zinc-blende CdTe in F-43m, Ru on Cd's site, net spin 0 μB at charge +2 and 1 μB at charge +1 by DD-r²SCAN (remark: such values missed their lab check) → Franck–Condon relaxation energy in charge state +2 after a vertical transition from charge state +1 0.28 eV, Huang–Rhys factor in charge state +2, starting from the geometry of charge state +1 30, ħΩ (charge +2, +2/+1 configuration coordinate) 8 meV, Franck–Condon relaxation energy in charge state +1 after a vertical transition from charge state +2 0.29 eV, Huang–Rhys factor in charge state +1, starting from the geometry of charge state +2 30, ħΩ (charge +1, +2/+1 configuration coordinate) 9 meV
HfSiO4 in I41/amd, P on Si's site next to P on Si's site, in its lowest form at each charge by r²SCAN (remark: the pair may not be bound; not checked against measurements) → Ω_rel for q = +2 with E_F at the valence-band maximum -3.0 Å3, relaxation volume in charge state +2 with the Fermi level at the conduction band minimum 5.0 Å3, strain derivative of the defect formation energy, dE_f/dε, for biaxial tension in the (001) plane, q = +2, E_F at the VBM -12 meV/%, strain derivative of the defect formation energy for uniaxial stress along [100] (tensile strain positive), charge state +2, E_F at the VBM, minimum over defect orientations -7 meV/%, maximum strain derivative of the defect formation energy over orientations, uniaxial tension along [100], charge state +2, Fermi level at the VBM -5 meV/%
amorphous 2:1:3 indium-gallium-zinc oxide, O atom (neighbours Zn at 1.94 Å (which has 4 O), Ga at 2.01 Å (5 O), Zn at 2.12 Å (4 O), In at 2.33 Å (6 O); 3.14 Å from the defect) at an O vacancy (charge +2; the missing O was bonded to 2 Ga and 2 Zn; nearest metals Ga at 1.9 Å, Zn at 2.4 Å, Ga at 2.4 Å, Zn at 2.5 Å and Zn at 3.6 Å), broadening of 1 eV, energy axis shifted so the ZnO peak matches experiment by LAK with a full core hole on r²SCAN geometries (remark: not checked against measurements; a learned potential made the glass; includes a lasting rearrangement of the glass) → X-ray absorption cross-section σ at O K-edge peak 1 of 4 1.35 Mb, oxygen K-edge photoabsorption cross section at peak 2 of 4 0.71 Mb, maximum cross-section of the 3rd of 4 peaks in the O K-edge absorption spectrum 0.55 Mb, σ_abs at the 4th of 4 O K-edge maxima 0.42 Mb
hexagonal niobium disilicide in #180, vacancy-mediated migration of Cr, substitutional on the Nb site, paired with a Nb vacancy, chemical potentials limited by the elemental phases or spontaneous vacancy formation, competing compounds neglected by r²SCAN (remark: this method missed its lab check; an upper bound; diffusion in real samples may be far faster) → activation energy of diffusion with equilibrium vacancies, Nb-rich 8.71 eV, activation energy of diffusion with equilibrium vacancies, Si-rich 7.11 eV
N on O's site near the interface of Al2O3 on GaN(0001), 0.8 Å into the amorphous Al2O3 from interface 1, the Ga face, (0001), of GaN against Al2O3, at a site bonded to 2 Al + 1 Ga by TASK (remark: one site in one model; the same calculation in HSE06 missed its lab check) → thermodynamic charge transition level ε(+1/0) referenced to the GaN valence band maximum 0.20 eV, thermodynamic charge transition level ε(0/-1) referenced to the GaN valence band maximum 0.64 eV
diamond cubic Si in Fd-3m, Bi on Si's site next to C on Si's site, net spin 1 μB at charge 0 and 0 μB at charge -1 by HISS + one-dimensional multiphonon theory with HSE06 coupling (remark: such values missed their lab check badly, and real capture can be far faster) → direct NMP electron capture cross section, 300 K, charge state 0 2.9e-14 cm²
monoclinic ZrO2 in P21/c, Sc on Zr's site next to interstitial H, charge -1, spin 1/2, about C1 symmetry by r²SCAN on HSE06 geometries (remark: this charge is never the stable one) → total spin population on the H atoms 0.05 electrons, total spin population on the O atoms 0.27 electrons, total spin population on the Sc atoms 0.01 electrons, total spin population on the Zr atoms 0.68 electrons
a parallel bilayer of CdCl2 on HfSe2 in AbC BcA stacking, sites lettered from the bottom, anions in capitals, strained to a common lattice by optB86b-vdW (remark: not checked against measurements) → potential step (top vacuum minus bottom vacuum) 21.7 mV, in-plane rigid-layer mode frequency 12.4 1/cm, rigid-layer breathing mode frequency 29.5 1/cm